Computed values

We ran PBE+D4 on rock-salt cesium hydride and found that its hole mass (harmonic mean over directions) is 0.668 m_e.
We ran TPSS on sodium indate in R-3m (remark: doubtful) and found that its hole mass (harmonic mean over directions) is 1.797 m_e.
We ran GFN1-xTB (tight binding) on 2H-SiGe and found that its hole mass (harmonic mean over directions) is 0.268 m_e.
When wurtzite MgSe in P63mc is calculated with PW91, the hole mass (harmonic mean over directions) is 0.507 m_e.
We ran GGA-PBEsol on boron nitride in F-43m (+1% biaxial strain in the (111) plane) and found that its hole mass (harmonic mean over directions) is 0.520 m_e, its shear modulus (Hill average) is 377.3 GPa, its Young's modulus (Hill average) is 839.0 GPa, its energy relative to the unstrained cell is 3.750 meV/atom and its mean in-plane stress, positive in tension is 10.16 GPa. Measurements on unstrained BN (cubic (c-BN), F-43m) find a shear modulus of 405 GPa. Measurements on unstrained BN (cubic, F-43m) find a Young's modulus of 900 GPa.
When NaN3 in R-3m (+3% uniaxial strain along [0001]) is calculated with mBJ, the hole mass (harmonic mean over directions) is 3.073 m_e.
When zinc silicon nitride in R3m (-0.75% biaxial strain in the (0001) plane) is calculated with PBE+D3(BJ), the hole mass (harmonic mean over directions) is 0.610 m_e, the shear modulus (Hill average) is 92.54 GPa, the Young's modulus (Hill average) is 238.2 GPa, the elastic constant C11 is 337.5 GPa and the elastic constant C12 is 120.2 GPa.
We ran GGA-PBEsol on calcium cyanamide in R-3m (at 6 GPa) and found that its hole mass (harmonic mean over directions) is 0.762 m_e, its elastic constant C11 is 125.8 GPa, its elastic constant C12 is 61.99 GPa, its elastic constant C13 is 85.51 GPa and its elastic constant C33 is 263.8 GPa.
We ran GLLB-SC on Ca2ZnN2 in I4/mmm and found that its hole mass (harmonic mean over directions) is 1.233 m_e.
When cubic boron arsenide is calculated with LDA, the hole mass (harmonic mean over directions) is 0.241 m_e.
When zinc-blende ZnO is calculated with GLLB-SC, the hole mass (harmonic mean over directions) is 0.399 m_e. When ZnO (wurtzite, P63mc) is measured, the hole mass is 0.59 m_e (single value).
When BeZnS2 in P-4m2 is calculated with GGA-PBEsol, the hole mass (harmonic mean over directions) is 0.432 m_e.